{"formula": "TaNbSiGe", "sg": "Pmm2", "case": "under 6 GPa pressure", "xc": "CHGNet 0.3.0 (machine-learned potential)", "remark": "doubtful: it relaxed to a cell whose proportions differ from the given one's by over 8%", "mean atomic volume [Å³/atom]": 16.2}
{"formula": "WMoSe3Te", "case": "sheet, +1.5% uniaxial strain along a shortest lattice vector", "xc": "Stillinger-Weber (force field)", "E_strained − E_unstrained [meV/atom]": 2.381, "uniaxial membrane stress (negative in compression) [N/m]": 1.549}
{"formula": "Cd4Zn2Se3Te3", "sg": "Cm", "case": "-3.6% [010] uniaxial strain", "xc": "HSE06@PBE", "calculated band gap [eV]": 1.00}
{"formula": "In6Se5S", "case": "two-dimensional (2D) nanosheet", "xc": "r²SCAN", "electron affinity χ [eV]": 4.27}
{"formula": "Ta2WOs", "sg": "Fm-3m", "xc": "PET-OMat-S (machine-learned potential)", "mean atomic volume [Å³/atom]": 16.6}
{"formula": "MnFePt2", "sg": "Pmmm", "xc": "GGA-PBE", "remark": "not the ground state", "crystal density [g/cm3]": 14.37, "avg. NN distance rNN [Å]": 2.701, "unit cell dimension a [Å]": 2.798, "cell length b [Å]": 3.683, "lattice constant c [Å]": 5.617, "mean Pt-site bond distance (CN = 14) [Å]": 2.873}
{"formula": "Ge2Sn", "sg": "P-3m1", "xc": "GGA-PBEsol", "crystal density [g/cm3]": 5.477, "avg. NN distance rNN [Å]": 2.513, "unit cell dimension a [Å]": 4.223, "lattice constant c [Å]": 10.36, "mean Sn-site bond distance (CN = 4) [Å]": 2.663}
{"formula": "FeOsBi2I2", "sg": "P2/m", "xc": "GGA-PBEsol", "unit cell dimension a [Å]": 5.815, "cell length b [Å]": 3.795, "lattice constant c [Å]": 6.484, "crystal density [g/cm3]": 10.69, "avg. NN distance rNN [Å]": 2.598, "angle β between the conventional lattice vectors a and c [°]": 94.64}
{"formula": "SrCaTi2O6", "sg": "I-42m", "case": "(001) plane strained biaxially by +1.6%, remaining dimensions unchanged", "xc": "GGA-PBEsol", "E_strained − E_unstrained [meV/atom]": 6.463, "average in-plane stress (tensile positive) [GPa]": 5.914}
{"formula": "RuCoAl2", "sg": "Fm-3m", "case": "-1.6% [111] uniaxial strain", "xc": "PET-OMat-S (machine-learned potential)", "remark": "without LO-TO splitting", "highest optical phonon frequency at Γ [cm-1]": 357}
{"formula": "BaSc4Si3", "sg": "P4/mmm", "xc": "GGA-PBE", "electronic density of states near the Fermi level (within about 0.2 eV) [states/eV per atom]": 0.746, "arithmetic mean of the Voigt and Reuss shear moduli [GPa]": 37.32, "VRH Young's modulus [GPa]": 92.58, "elastic tensor component C11 [GPa]": 114.7, "elastic tensor component C12 [GPa]": 45.67, "elastic tensor component C13 [GPa]": 38.31}
{"formula": "SnCSi", "sg": "Cm", "xc": "GGA-PBEsol", "mean C-site bond distance (CN = 4) [Å]": 1.946}